We ran r2SCAN+rVV10 with HSE06 band edges on tetragonal NiF$_{2}$(100) on top of TiO$_{2}$(100) (P4$_{2}$/mnm) and found that its valence band lineup (NiF$_{2}$ measured from TiO$_{2}$) is -0.685 eV and its conduction band lineup (NiF$_{2}$ measured from TiO$_{2}$) is 1.93 eV.